DFT results

Task: estimate the PBEsol on rescaled r2SCAN geometries result for the Ru-C pair (Ru on Mo's site and interstitial C) in Mo [Im-3m] (108-site supercell, 3.56 Å apart, sharing 2 host neighbours, C beside 6 Mo) (remark: not checked against measurements).
Answer: Eb (positive if bound) 0.054 eV

Q: What does PBEsol on rescaled r2SCAN geometries give for the O-S pair (interstitial O and S on Ru's site) in Ru [P63/mmc] (96-site supercell, 2.11 Å apart, sharing no host neighbours, O beside 3 Ru) (remark: not checked against measurements; the interaction reaches far, so further shells and periodic images may matter)?
A: The Eb (positive if bound) is 1.326 eV.